Simulation summary

According to r2SCAN+rVV10, the reaction P=O + NH3 → P(NH2)-OH of one molecule with one P=O bond in borophosphosilicate glass (Si₂₈B₆P₄O₇₅, B:P:Si = 3:2:14) (at one 1.45 Å bond picked as typical, with the attacked P bonded to O at 1.45, O at 1.56, O at 1.56 and O at 1.58 Å, and the double bond's O to 1 P, in the product) (remark: the glass is a bond-switching model) has a distance from the attacked P to the double bond's O of 1.59 Å, a distance of the molecule's nitrogen atom from the attacked phosphorus atom of 1.73 Å, a d(N_molecule–H_transferred) of 2.20 Å and a distance from the double bond's O to the transferred H of 1.00 Å.
At the HSE06 level, Hᵢ–Fᵢ in monoclinic InGaZnO₄ (indium gallium zinc oxide) (space group P2/m, no. 10) (Ga and Zn ordered in rows, charge +1, spin 1/2, about C1 symmetry, nucleus: F with 2 Zn at 1.96 to 1.99 Å, 1 Ga at 2.02 Å and 1 H at 2.08 Å, part of the defect, 4.31 Å from the atom with the most spin) (remark: a lower, rearranged state exists; in a test radical the isotropic part was over 25% off the all-electron value) shows a principal fluorine-19 hyperfine coupling closest to zero of 4.23 MHz, a principal value of A(¹⁹F) with the second-largest magnitude of 4.66 MHz, a ¹⁹F principal hyperfine coupling constant (largest in magnitude) of 86.5 MHz and a core-polarization contribution to the isotropic ¹⁹F hyperfine constant of -17.6 MHz.
According to PBE0-D3(BJ), the gas-phase reaction BH2(OMe) → BH3 + HCHO (remark: not checked against measurements) has a 298 K reaction enthalpy of 252.4 kJ/mol and a ΔS of reaction at T = 298 K and p = 1 bar of 139 J/(mol K).
At the r2SCAN+rVV10 level, polar orthorhombic (Pca21) ZrO2 with La on 6.25% of the cation sites and compensating vacancies on 1.56% of the O sites (stress-free, one quasi-random Zr30La2O63 cell) (remark: not checked against measurements) shows a mean high-frequency relative permittivity of 5.01.
At the HSE06 level, an O vacancy near the interface of Si4O5N2 on Si(001) (0.6 Å into the amorphous Si4O5N2 from interface 1, at a site bonded to 2 Si) (remark: one site in one model; this method missed its lab check) shows an effective correlation energy U_eff at charge state +1 of -0.53 eV, an effective correlation energy U_eff at charge state 0 of 2.24 eV and an effective correlation energy U_eff at charge state -1 of 0.32 eV.
At the rev-vdW-DF2 level, the reaction SiBr2I2* → SiBrI2* + Br* on Si-terminated C54-TiSi2(111) (remark: not checked against measurements) shows a ΔE_rxn (species adsorbed separately) of -1.11 eV.
At the PBEsol level, the aluminum vacancy on the aluminum-terminated (001) face of AuAl (P21/m) (ideally cleaved surface, lowest-energy termination, cell angle β = 92°) (remark: not checked against measurements; its lowest form is 2 × Al vacancy plus Al on Au's site plus Au on Al's site plus Al adatom; a lower form of the defect may exist; may depend on the cell's size; may not be converged with the cell's size; this ideal face wouldn't be stable in equilibrium) shows an effective formation energy (stoichiometric bulk reference, 300 °C) of -0.11 eV.
At the r2SCAN level, the Al_{Si} defect in hexagonal Ti₅Si₃ (pentatitanium trisilicide) (space group P6₃/mcm, no. 193) (remark: not checked against measurements) shows an E_sol(Al), μ_Al = E_bulk(Al), μ_Si = E_bulk(Si) of 1.37 eV.
According to ωB97M-V//ωB97X-D3(BJ), O atom elimination from VOF upon gas-phase electron capture to leave the VF⁻ anion (remark: not checked against measurements) has a thermodynamic energy threshold E_thr at 0 K of 5.34 eV.
At the RPBE//r2SCAN+rVV10 level, the reaction O-TaCl4* + H → O-TaCl3* + HCl (ligand's removal by a hydrogen atom; following O-H* + TaCl5 → O-TaCl4* + HCl; the grafted Ta is bonded to one O and one OH of the surface) on α-cristobalite SiO2(101) with 4.9 single silanols per nm² (1.63 nm² cell) (remark: not checked against measurements) shows a final-state energy with the by-product desorbed, referenced to the isolated reactants of -1.15 eV, an energy of reaction with all products still adsorbed, relative to the isolated reactants of -0.62 eV and a desorption energy of the gaseous byproduct of -0.53 eV.
According to r2SCAN ΔSCF on r2SCAN+rVV10 geometries, an F atom (bonded to 2 Al of the surface) of reacted XeF2 (split into Xe (with no bond to the surface) and 2 × F (on Al)) on amorphous Al₂O₃ surface with F at an areal density of 7.2 atoms/nm² (coverage = 0.90/nm2) (remark: not checked against measurements; one small patch, and a learned potential made the glass; the surface is metastable, as it has a lower form; other products may be lower) has a F 1s core-level shift (CLS) from the line of F bound to Xe in gas-phase XeF₂ of 3.58 eV, a F 1s XPS shift due to initial-state effects, relative to Xe-bound F in XeF₂ vapor of 3.44 eV and a final-state term of ΔBE(F 1s) vs. gas-phase XeF₂ (reference F bonded to Xe) of 0.14 eV.
According to LDA on r2SCAN+rVV10 geometries, a slab model of the monoclinic Hf₀.₅Zr₀.₅O₂ (1̄01) surface (P21/c, free-standing, 8 cation layers) (alternate-plane Hf/Zr ordering, 1 O_ads (peroxo) per 35 Å² on each side) (remark: not checked against measurements) has a surface energy γ (mean of both faces, relative to the crystal and free O2 at 0 K) of 1.53 J m⁻², an energy above the monoclinic bulk (space group P21/c), with O₂ referenced to the free molecule at 0 K of 418.6 meV per cation, a reaction energy per O added to the bare film as a peroxide from O₂ (negative if favourable) of -0.102 eV and a magnitude of the vacuum potential step across the slab of 1.07 eV.
According to r2SCAN+rVV10, (dimethylamino)trimethylsilane adsorbed on clean Ti(0001) (associative (non-dissociative) adsorption at 0.84 nm⁻²) (remark: the slab's magnetism is unchecked; the slab's magnetism is probably much exaggerated; at best metastable, as a reacted form is lower in r2SCAN+rVV10) has a shortest N-Ti bond length between adsorbate and surface of 2.41 Å, a largest change in silicon-nitrogen bond length on adsorption of 0.080 Å, a largest change in carbon-nitrogen bond length on adsorption of 0.035 Å and a largest change in carbon-hydrogen bond length on adsorption of 0.011 Å.
At the LDA level, the antipolar Pbca phase of Hf₀.₅Zr₀.₅O₂ with 6.25% of the cations replaced by La, another 6.25% by Ga and 3.12% of the O atoms removed for charge compensation (stress-free, Hf₁₄Zr₁₄La₂Ga₂O₆₂ SQS supercell, one configuration) (remark: not checked against measurements) shows a shortest lattice parameter of the pseudocubic cell of 5.012 Å, a middle pseudocubic lattice parameter of 5.069 Å and a longest edge of the pseudocubic cell of 5.160 Å.
According to r2SCAN, P on Si's site with added H near the interface of HfO2/SiO2 on Si0.75Ge0.25(001) strained to Si (3.1 Å into the Si₀.₇₅Ge₀.₂₅ from interface 1, its upper (001) face against SiO₂) (remark: one site in one model; one charge is only metastable; the passivant doesn't stay bonded at the defect; its depth differs with its charge; the same calculation in HSE06 missed its lab check) has a thermodynamic charge transition level ε(+2/+1) referenced to the Si₀.₇₅Ge₀.₂₅ valence band maximum of -0.09 eV and a thermodynamic charge transition level ε(+1/0) referenced to the Si₀.₇₅Ge₀.₂₅ valence band maximum of -0.62 eV.
According to RPBE on rescaled rev-vdW-DF2 geometries, Br in place of one Si atom 0.3 Å below the Ni/Si-terminated NiSi(111) surface (axes b < a < c, Br relaxes off the site) (remark: the same calculation in rev-vdW-DF2 missed its lab check on pure metals) has an E_sub (Br from HBr(g) − ½H₂(g), Si to Si(s)) of 0.08 eV and a seg. energy (ref. like site at depth 4.9 Å, negative favors this site) of -3.55 eV.
At the transition-state theory on r2SCAN+rVV10 level, the reaction Si2H6(g) → Si2H5* + H* (dissociative adsorption; Si2H5 goes to the C atom and H to the Si atom) at the two atoms of one dimer (bare Si and bare C) on clean Si(001)-(2×1) surface (surface supercell of 2.36 nm²) (remark: this method missed its lab check on barriers) shows a log₁₀ of the first-order rate constant for reaction from the adsorbed state, in s⁻¹, at 800 °C of 11.7 and a log₁₀ of the first-order rate constant for reaction from the adsorbed state, in s⁻¹, at 1000 °C of 11.8.
According to HSE06//r2SCAN+rVV10, 1.9 HF/nm² adsorbed on hydroxylated monoclinic HfO₂(001) with an initial bridging-OH coverage of 7.6 nm⁻² (cell area 1.05 nm²) has a slab VBM vs. vacuum of -7.64 eV and a conduction band minimum of the slab relative to vacuum of -1.73 eV.
According to ωB97M-V//ωB97X-D3(BJ), gaseous GaHMeCl (name: chlorohydrido(methyl)gallium) has a ΔE_relax (cation, neutral geometry → cation geometry) of -0.66 eV.
According to PBEsol on r2SCAN+rVV10 geometries, the Sr₂TiO₄ member of the Ruddlesden-Popper homologous series ((001) epilayer, biaxial strain -2%, SG I4/mmm, ideal R-P axes, a ≤ b) (remark: not checked against measurements) has an average BEC of Sr along a of 2.40 e, an average Born dynamical charge of Sr along b of 2.40 e, an average dynamical effective charge of strontium in the c direction of 2.68 e, an average BEC of Ti along a of 7.26 e, an average Born dynamical charge of Ti along b of 7.26 e and an average dynamical effective charge of titanium in the c direction of 4.94 e.
At the r2SCAN with HSE06 band edges + a polaron self-interaction correction level, Ba on Sc's site in ScAl7N8 (space group Cm) (an ordered alloy) (remark: such peaks were too low in GaN; this method missed its lab check on levels) shows a PL band maximum ħω_max for radiative capture of a CBM electron in charge state 0 of 2.45 eV.
At the ωB97M-V//ωB97X-D3(BJ) level, gaseous CuCp (name: (cyclopentadienyl)copper) (remark: a structure keeps a stray imaginary mode) shows an energy change of the anion on relaxation from the neutral geometry of -0.09 eV.
According to r2SCAN + T-matrix, the Cr_{B} defect in c-boron nitride (net charge: +1, number of unpaired electrons: 2) (remark: not checked against measurements; the defect's scattering is probably a little low; a weak resonance can come from the cell's size; leaves out scattering by the defect's spin or reorientation) has a phonon frequency at the scattering resonance of 7.1 THz.
At the a mean-field microkinetic model on RPBE//rev-vdW-DF2 (worse than guessing on published processes) level, thermal ABC-type ALD of WSi₂ (A = W(CH₃)₆, B = SiCl₄, C = H₂) on Si-terminated tetragonal WSi₂(112) (doses: 10 Pa for 2 s then 100 Pa for 10 s then 100 Pa for 10 s, with 5 s purges) (remark: this model missed its lab check; growth from the precursor alone may be false; the model has no sink for the precursor's carbon, so any that stays limits growth; saturation is unsure, as dense layers rebuild the surface; no growth of WSi2; that may be false, as this functional puts deposition too far uphill) shows a net Si deposition per ALD cycle at 100 °C of 0.00 atoms/nm², a net W deposition per ALD cycle at 100 °C of 0.00 atoms/nm², a net Si deposition per ALD cycle at 200 °C of 0.00 atoms/nm², a net W deposition per ALD cycle at 200 °C of 0.00 atoms/nm², a net Si deposition per ALD cycle at 300 °C of 0.00 atoms/nm² and a net W deposition per ALD cycle at 300 °C of 0.00 atoms/nm².
According to binary-encounter-Bethe (BEB) theory on Hartree-Fock orbitals with an ωB97M-V threshold, gaseous SiF2(NHtBu) (name: (tert-butylamido)difluorosilicon) (remark: not checked against measurements) has a Maxwellian electron-impact ionization rate coefficient at Te = 2 eV of 2.9e-16 m³/s, a Maxwellian electron-impact ionization rate coefficient at Te = 3 eV of 2.3e-15 m³/s, a Maxwellian electron-impact ionization rate coefficient at Te = 5 eV of 1.6e-14 m³/s and a Maxwellian electron-impact ionization rate coefficient at Te = 10 eV of 9.3e-14 m³/s.
At the RPBE//rev-vdW-DF2 level, Al(C₂H₅)₂I_ads → Al(C₂H₅)₂_ads + I_ads on aluminum-terminated Al₃Ti(110) shows a reaction barrier measured from the adsorbed reactant of 0.09 eV and a transition-state energy referenced to the vapour-phase reactant of -0.21 eV.
At the PBE0-D3(BJ) level, gaseous Ge(NiPr2)4 shows a dipole moment of 0.31 D, a highest occupied molecular orbital eigenvalue, ε_HOMO of -5.63 eV, a computed energy difference between the LUMO and the HOMO of 5.37 eV, an E_ZPE of 2062.5 kJ/mol, a standard-state entropy at 298 K of 915 J/(mol K) and a calculated harmonic wavenumber of the strongest IR absorption band of 1260 cm⁻¹.
According to r2SCAN-D4//ωB97X-D3(BJ), the gas-phase electron-impact dissociative ionization Ir(CO)(N₂) + e⁻ → CO⁺ + Ir(N₂) + 2e⁻ (remark: not checked against measurements) has a thermodynamic energy threshold E_thr at 0 K of 16.95 eV.
At the DD-PBE0 level, F on O's site in amorphous In-Ga-Zn oxide (In:Ga:Zn = 1:4:1) (at an O site originally bonded to Ga at 1.80 Å, Ga at 1.81 Å, Ga at 2.03 Å) (remark: a learned potential made the glass; not checked against measurements; one site in one model) shows a reaction energy ΔE for V_O (charge 0) + ½F₂ → filled site (charge +1) with EF at the conduction band minimum (negative if favourable) of -3.16 eV and a reaction energy ΔE for V_O (charge +2) + ½F₂ → filled site (charge +1) with EF at the conduction band minimum (negative if favourable) of -6.47 eV.
According to r2SCAN, interstitially incorporated Ru in amorphous Al₂SiO₅ (+2 charge state, Fermi level at the middle of the gap, averaged over supercells using the most stable site in each) (remark: not checked against measurements; a learned potential made the glass) has a solution energy with respect to elemental bulk Ru of 4.30 eV and an E_sol (ref. free Ru atom) of -1.97 eV.
At the LDA on r2SCAN+rVV10 geometries level, a shorted capacitor of polar (Pca21) HfO2 (111) between N-ended WN(0001) electrodes (6 cation planes thick, NiAs-type WN strained to fit the film, abrupt single-domain model, polarization counted from cubic fluorite) (remark: not checked against measurements; the electrode is strained by up to 5.0%; an electrode reconstructed) shows an out-of-plane electric field Ez inside the film (negative if antiparallel to P) of 5.6 MV/cm.
According to r2SCAN+rVV10, (Ca, Si)-codoped w-AlN with Ca on 8.33% and Si on 8.33% of cation sites ((0001) film under -1% biaxial strain, one quasirandom Al₄₀Ca₄Si₄N₄₈ supercell, lowest of the unconstrained polarization-reversal paths found, 48 f.u. reversed) has a volume per cation at the transition state of 21.51 Å^3, a c/a ratio at the saddle point of 1.653 and a computed energy gap (at the transition state) of 3.41 eV.